Calculated properties

Task: estimate the HSE06 hybrid DFT result for the (121) olivine-type SnCa2S4 surface (terminated by S over 2 S, from the bulk band edges).
Answer: conduction band minimum below the vacuum level 3.45 eV

Task: estimate the r2SCAN meta-GGA result for the (110) surface of BaSrTi2O6 (space group I4mm) (ending in Ti2O4 over BaSrO2, from the bulk band edges).
Answer: conduction band minimum below the vacuum level 4.36 eV

Q: What does HSE06 hybrid DFT give for the (010) RuPSe surface (space group P2_1/c) (terminated by PSe over Ru, from the bulk band edges)?
A: The conduction band minimum below the vacuum level is 4.54 eV.

Q: What does r2SCAN+U give for the (110) surface of Cs2KCoF6 (space group Immm) (ending in F over 2 Cs, from the bulk band edges)?
A: The conduction band minimum below the vacuum level is 3.86 eV.

Task: estimate the r2SCAN meta-GGA result for the (110) surface of Cu2Al2SeS3 (space group C2) (ending in Se over Al, from the bulk band edges).
Answer: conduction band minimum below the vacuum level 3.56 eV

Task: estimate the HSE06 hybrid DFT result for the (10-11) Bi2Ca2Sr surface (space group P-3m1) (terminated by Ca over Bi, from the bulk band edges).
Answer: conduction band minimum below the vacuum level 2.01 eV

Q: What does r2SCAN meta-GGA give for the (001) Rh2SrO4 surface (space group Pmmn) (terminated by half a plane of Rh over Sr, from the bulk band edges)?
A: The conduction band minimum below the vacuum level is 2.47 eV.

Task: estimate the HSE06 hybrid DFT result for the (101) Pd2BaO3 surface (space group I4_1/amd) (terminated by half a plane of Pd over BaO, from the bulk band edges).
Answer: conduction band minimum below the vacuum level 0.85 eV